Computed values

At the r2SCAN level, Pd8Bi4S (Pmm2, no. 25) shows a plasma frequency of 3.45 eV, an rms electron group velocity at EF of 4.11 ×10⁵ m/s, a ρ0 × λ of 18.5 ×10⁻¹⁶ Ω m², a smallest principal plasma frequency of 1.77 eV, a largest principal plasma frequency of 4.36 eV and an electrical resistivity times electron mean free path (ρ·λ) for transport along the best axis of 11.9 ×10⁻¹⁶ Ω m².
According to r2SCAN, Y2Pd4Zn3 (Cmce, no. 64) has an yttrium 4d density of states at the Fermi energy per eV per yttrium atom of 0.62, a palladium 4d density of states at the Fermi energy per eV per palladium atom of 0.14 and a zinc 3d density of states at the Fermi energy per eV per zinc atom of 0.009.
According to r2SCAN, CaBi4Cu3O12 (Im-3) has a magnetic moment of 0.00 μB/atom.
At the r2SCAN level, TiNb4Rh5 (P4/mmm, no. 123) shows a volume per atom of 15.4 A^3/atom.
According to r2SCAN, La3ScIn2 (Cmmm, no. 65) has a worst-axis resistivity scaling figure of merit ρ0 × λ of 27.6 ×10⁻¹⁶ Ω m².
According to HSE06, FeAlH3 (Cmcm) has a calculated bandgap of 1.18 eV.
According to r2SCAN, NiRh3Ga2 (P4/mmm, no. 123) has a density of 10.7 g/cm^3.
At the r2SCAN level, Y3AgSiSe7 (P63, no. 173) shows a calculated smallest direct band-gap energy Eg,dir of 2.17 eV.
At the r2SCAN level, TmFe2Ge2 (I4/mmm, no. 139) shows a volume per atom of 16.3 A^3/atom.
At the r²SCAN+rVV10 level, SiPF (R3m, no. 160) shows an energy separation ΔE to the next valence band of 0.00 eV.
According to r²SCAN+U, Ca4Mn2O7 (Cmce, no. 64) has an elastic stiffness C44 of 73.2 GPa, an elastic stiffness C55 of 83.3 GPa and an elastic stiffness C66 of 76.6 GPa.
At the r2SCAN level, YCu2Al2 (I4/mmm, no. 139) shows a wavelength of the reflectance dip of 400 nm and a reflectance at the dip of 44 %.